Simulation summary

| compound | space group | method | result |
|---|---|---|---|
| UIBrF | R3m | r2SCAN+rVV10 | mean Bader effective charge Q_B of U 2.10 e; mean Bader effective charge Q_B of I -0.60 e; mean Bader effective charge Q_B of Br -0.67 e; mean Bader effective charge Q_B of F -0.83 e |
| Nb4ZnC2S | P-6m2 | r²SCAN | mean Bader effective charge Q_B of Nb 1.42 e; mean Bader effective charge Q_B of Zn -0.65 e; mean Bader effective charge Q_B of C -1.89 e; mean Bader effective charge Q_B of S -1.26 e |